NpS₂O₈ (C2/m, monoclinic) by r2SCAN+U => S–O nearest-neighbor distance 1.46 Å, Np–O nearest-neighbor distance 2.30 Å
BiPd₁₅Mg₄ (P4/mmm, tetragonal) by r2SCAN => Mg–Pd nearest-neighbor distance 2.76 Å, nearest-neighbour Pd–Pd distance 2.76 Å, Pd–Bi nearest-neighbor distance 2.81 Å
BiTlBa (P3m1, trigonal) by r2SCAN+rVV10 => Tl–Bi nearest-neighbor distance 3.16 Å, Ba–Tl nearest-neighbor distance 3.44 Å
CuCaGe₃ (I4mm, tetragonal) by r2SCAN => Cu–Ge nearest-neighbor distance 2.37 Å, Ca–Ge nearest-neighbor distance 3.25 Å
AsP2 (C2/m) by r2SCAN+rVV10 => nearest-neighbour P–P distance 2.21 Å, As–P nearest-neighbor distance 2.35 Å
CrAgCs₂I₆ (Fm3̄m, cubic) by r2SCAN+U+rVV10 => Cr–I nearest-neighbor distance 2.78 Å, Ag–I nearest-neighbor distance 2.97 Å, Cs–I nearest-neighbor distance 4.06 Å
RuRbF₅ (C2/c, monoclinic) by r2SCAN => Ru–F nearest-neighbor distance 1.88 Å, Rb–F nearest-neighbor distance 2.82 Å
Pd₂RhSc (P4/mmm, tetragonal) by r2SCAN => nearest-neighbour Pd–Pd distance 2.78 Å, Sc–Rh nearest-neighbor distance 2.78 Å
AgPd₂Mg₃Y₃ (P6̄2m, hexagonal) by r2SCAN => Mg–Ag nearest-neighbor distance 2.76 Å, Mg–Pd nearest-neighbor distance 2.89 Å, Y–Pd nearest-neighbor distance 3.03 Å
Sm₂CeNa₃S₆ (C2/m, monoclinic) by r2SCAN => Sm–S nearest-neighbor distance 2.81 Å, Ce–S nearest-neighbor distance 2.85 Å, Na–S nearest-neighbor distance 2.93 Å
SnAgMg₂ (P2₁/m, monoclinic) by r2SCAN => Mg–Ag nearest-neighbor distance 2.79 Å, Ag–Sn nearest-neighbor distance 2.86 Å, Mg–Sn nearest-neighbor distance 2.93 Å
Cs8Au4Br3Cl (R-3m) by r2SCAN+rVV10 => Cs–Cl nearest-neighbor distance 3.51 Å, Cs–Au nearest-neighbor distance 3.57 Å, Cs–Br nearest-neighbor distance 3.58 Å
Fe₅TaZr₄ (P4/mmm, tetragonal) by r2SCAN => Ta–Fe nearest-neighbor distance 2.65 Å, Zr–Fe nearest-neighbor distance 2.73 Å
MgCu4ZnGa2 (P4/mmm) by r2SCAN => Cu–Ga nearest-neighbor distance 2.54 Å, Cu–Zn nearest-neighbor distance 2.54 Å, Mg–Cu nearest-neighbor distance 2.63 Å
OsHo₃ (Pnma, orthorhombic) by r2SCAN => Ho–Os nearest-neighbor distance 2.71 Å
Tl5Po2Cl (I4/mcm) by r2SCAN+rVV10 => Tl–Cl nearest-neighbor distance 3.16 Å, Tl–Po nearest-neighbor distance 3.25 Å
ZrPuN₂Te (P2₁/m, monoclinic) by r2SCAN => Zr–N nearest-neighbor distance 2.11 Å, Pu–N nearest-neighbor distance 2.23 Å, Zr–Te nearest-neighbor distance 3.07 Å
tetraborane (P2₁/c, monoclinic) by r2SCAN+rVV10 => B–H nearest-neighbor distance 1.18 Å
Bi₂La₆Te₃Se (C2/m, monoclinic) by r2SCAN+rVV10 => La–Se nearest-neighbor distance 3.05 Å, La–Te nearest-neighbor distance 3.22 Å, La–Bi nearest-neighbor distance 3.23 Å
Na2Sb4O7 (C2/c) by r2SCAN => Sb–O nearest-neighbor distance 1.96 Å, Na–O nearest-neighbor distance 2.29 Å
C₂₁H₁₅FO₂ (P2₁, monoclinic) by r2SCAN+rVV10 => C–H nearest-neighbor distance 1.08 Å, C–O nearest-neighbor distance 1.22 Å, C–F nearest-neighbor distance 1.35 Å, nearest-neighbour C–C distance 1.38 Å
PuLaKBr₆ (P3̄1c, trigonal) by r2SCAN+rVV10 => La–Br nearest-neighbor distance 2.96 Å, Pu–Br nearest-neighbor distance 2.98 Å, K–Br nearest-neighbor distance 3.24 Å
La₂CuSe₄O₁₂ (P2₁/c, monoclinic) by r2SCAN+U => Se–O nearest-neighbor distance 1.68 Å, Cu–O nearest-neighbor distance 1.92 Å, La–O nearest-neighbor distance 2.49 Å
TaF5 (Pnma) by r2SCAN+rVV10 => Ta–F nearest-neighbor distance 1.82 Å
Pt₈Ca₂P (Amm2, orthorhombic) by r2SCAN => Pt–P nearest-neighbor distance 2.18 Å, nearest-neighbour Pt–Pt distance 2.65 Å, Ca–Pt nearest-neighbor distance 3.01 Å
Au₄Si (Im3̄m, cubic) by r2SCAN => Au–Si nearest-neighbor distance 2.50 Å
Mg2Rh3Al (Cmmm) by r2SCAN => Rh–Al nearest-neighbor distance 2.56 Å, Mg–Rh nearest-neighbor distance 2.64 Å
Ba₂FeV₂O₉H (P2₁/m, monoclinic) by r2SCAN+U => O–H nearest-neighbor distance 0.98 Å, V–O nearest-neighbor distance 1.67 Å, Fe–O nearest-neighbor distance 2.00 Å, Ba–O nearest-neighbor distance 2.71 Å
AlInTi₂ (Pmmn, orthorhombic) by r2SCAN => nearest-neighbour Ti–Ti distance 2.83 Å, Ti–Al nearest-neighbor distance 2.85 Å, In–Al nearest-neighbor distance 2.89 Å
Pt₂LaBa₃O₉ (C2/c, monoclinic) by r2SCAN => Pt–O nearest-neighbor distance 1.96 Å, La–O nearest-neighbor distance 2.31 Å, Ba–O nearest-neighbor distance 2.71 Å
Al₄RhCo₃ (P4/mmm, tetragonal) by r2SCAN => Co–Al nearest-neighbor distance 2.46 Å, Rh–Al nearest-neighbor distance 2.56 Å
LiRaLaTeO6 (F-43m) by r2SCAN => Te–O nearest-neighbor distance 1.92 Å, Li–O nearest-neighbor distance 2.12 Å, La–O nearest-neighbor distance 2.86 Å, Ra–O nearest-neighbor distance 2.86 Å